First-principles data

Task: estimate the PBEsol + dilute-defect thermodynamics result for the Re self-interstitial (Re_i) in Al6Re (Cmcm) (Re–Al mixed dumbbell at Al-site, minimum-energy form found) (remark: not checked against measurements).
Answer: effective (Arrhenius) formation energy at 300 °C (stoichiometric crystal) 2.73 eV, effective (Arrhenius) formation energy at 300 °C (0.2 at.% excess Al) 3.82 eV and effective (Arrhenius) formation energy at 300 °C (0.2 at.% excess Re) 1.18 eV

Q: What does PBEsol + dilute-defect thermodynamics give for Al on the vanadium site (Al_V) in Al3V (I4/mmm) (D0₂₂ phase) (remark: not checked against measurements)?
A: The effective (Arrhenius) formation energy at 300 °C (stoichiometric crystal) is 1.89 eV, the effective (Arrhenius) formation energy at 300 °C (0.2 at.% excess Al) is 0.20 eV and the effective (Arrhenius) formation energy at 300 °C (0.2 at.% excess V) is 3.15 eV.

Task: estimate the RPBE + dilute-defect thermodynamics result for the Pd self-interstitial (Pd_i) in Pd2Al3 (P-3m1) (lowest-energy non-dumbbell interstitial found, in an open site) (remark: not checked against measurements).
Answer: effective (Arrhenius) formation energy at 300 °C (stoichiometric crystal) 0.50 eV, effective (Arrhenius) formation energy at 300 °C (0.2 at.% excess Al) 0.80 eV and effective (Arrhenius) formation energy at 300 °C (0.2 at.% excess Pd) 0.00 eV